Calculated properties

We ran DFT-PBEsol on NiCu7 (space group C2/m) (ε_biax = +1.2% in the (001) plane) and found that its longest Cu bond length in the first coordination shell is 2.574 Å and its lattice strain perpendicular to the (001) planes is -0.863 %.